PET-MAD-S 1.6 (machine-learned potential) run on orthorhombic In5P3Sb2 (space group Imm2), (001) biaxial strain, ε = +3% finished: strain-induced change in total energy = 10.89 meV atom⁻¹, direction-averaged in-plane stress σ_ip (positive for tension) = 1.956 GPa
PET-OMat-S (machine-learned potential) run on Fe3CoPt4Ni4 (space group Pmm2), +5.4% shear strain between [001] and [100] finished: strain-induced change in total energy = 14.61 meV atom⁻¹, τ = 6.777 GPa
SevenNet-0 (machine-learned potential) run on monoclinic CoPt4Ni3Si4 (space group Pm), (001) biaxial strain, ε = -3% finished: strain-induced change in total energy = 11.62 meV atom⁻¹, direction-averaged in-plane stress σ_ip (positive for tension) = -4.256 GPa
PET-OMat-S (machine-learned potential) run on GaB2As3 (space group P63mc), +0.5% biaxial strain in the (0001) plane finished: strain-induced change in total energy = 0.510 meV atom⁻¹, direction-averaged in-plane stress σ_ip (positive for tension) = 0.962 GPa
PET-OMat-S (machine-learned potential) run on Rh6CuNiAl4 (space group I4/mmm), +2.4% biaxial strain in the (001) plane, other dimensions held finished: strain-induced change in total energy = 19.37 meV atom⁻¹, direction-averaged in-plane stress σ_ip (positive for tension) = 9.186 GPa
DFT (LDA) run on Ga7AlAs2Sb6 (space group Pm), +0.8% biaxial strain in the (001) plane finished: strain-induced change in total energy = 0.914 meV atom⁻¹, direction-averaged in-plane stress σ_ip (positive for tension) = 0.669 GPa
PET-MAD-S 1.6 (machine-learned potential) run on δ′-Ti2N (space group I41/amd), +1.2% uniaxial strain along [001] finished: strain-induced change in total energy = 1.335 meV atom⁻¹, stress along the uniaxial loading direction (positive for tension) = 2.942 GPa
MACE-MPA-0 (machine-learned potential) run on orthorhombic HfPtGe (space group Pnma), (010) biaxial strain, ε = +1.5% finished: strain-induced change in total energy = 5.994 meV atom⁻¹, direction-averaged in-plane stress σ_ip (positive for tension) = 3.589 GPa
r²SCAN+D3(BJ) run on tetradymite-type Bi2Te2Se, [11-20] axis strained uniaxially by +4.5% finished: strain-induced change in total energy = 11.11 meV atom⁻¹, stress along the uniaxial loading direction (positive for tension) = 2.373 GPa
MACE-MPA-0 (machine-learned potential) run on rhombohedral CoNi3Si4 (space group R3), (11-20) biaxial strain, ε = +1% finished: strain-induced change in total energy = 2.101 meV atom⁻¹, direction-averaged in-plane stress σ_ip (positive for tension) = 3.028 GPa
MACE-MPA-0 (machine-learned potential) run on Cd7BeS6Se2 (space group P3m1), +1% biaxial strain in the (11-20) plane finished: strain-induced change in total energy = 1.229 meV atom⁻¹, direction-averaged in-plane stress σ_ip (positive for tension) = 0.778 GPa
PET-OMAD-S (machine-learned potential) run on monoclinic Na2BaSrB2O6 (space group Cm), (100) biaxial strain, ε = +2% finished: strain-induced change in total energy = 3.841 meV atom⁻¹, direction-averaged in-plane stress σ_ip (positive for tension) = 2.388 GPa